Computed values

crystal & system & method & remark & result \\
\hline
mono-H-terminated Si(111), one H per top-layer Si & etch step (*Si)3SiH + H(g) → (*Si)2SiH2 + *Si• (H• breaking the Si-Si back bond), 1.15 nm² surface cell & rev-vdW-DF2//r2SCAN+rVV10 & not checked against measurements & reaction energy with the separated reactants as the zero of energy -0.91 eV \\
O2* → 2 O* on W(110) & - & RPBE//rev-vdW-DF2 & not checked against measurements & reaction energy for separately adsorbed reactants and products -6.43 eV \\
amorphous SiCN:H with a hydrogen content of 39 at.% (simulation cell Si36N22C28H54) & reaction Si-H + CH3OH → Si-OCH3 + H2 of one molecule with one Si-H bond, one representative 1.49 Å bond, attacked Si coordinated by 2 H and 2 C, leaving H by 1 Si & r2SCAN+rVV10 & this method missed its lab check on reaction energies; the glass is a bond-switching model & reaction energy (relative to the gas-phase molecule and pristine glass, by-product in the gas phase, negative if exothermic) -1.00 eV \\
dissociation of adsorbed HCHO into adsorbed CH2 and O on F-precovered Ir(111) (13.6 F atoms per nm²) & surface cell area 1.03 nm² & optB88-vdW//rev-vdW-DF2 & not checked against measurements & reaction energy for separately adsorbed reactants and products 1.42 eV \\
the reaction CH3C(N)N* → CH3CN* + N* on Co(0001) & - & optB88-vdW//rev-vdW-DF2 & not checked against measurements & reaction energy for separately adsorbed reactants and products -0.33 eV \\
the reaction Ru(CH3CH)Cp(CO)2* → RuCp(CO)2* + CH3CH* on Ru(0001) & - & optB88-vdW//rev-vdW-DF2 & this method puts whole depositions too far uphill & reaction energy for separately adsorbed reactants and products -0.92 eV \\
Al(C2H5)2* + RuF5* -> Al(C2H5)2F* + RuF4* on Al-terminated RuAl (100) & - & optB88-vdW//rev-vdW-DF2 & this method puts whole depositions too far uphill & reaction energy for separately adsorbed reactants and products -2.67 eV \\
the reaction CH3C(O)CHC(CH2)O* → CH2C(O)CHC(CH2)O* + H* on Mo(111) & - & optB88-vdW//rev-vdW-DF2 & not checked against measurements & reaction energy for separately adsorbed reactants and products -0.30 eV \\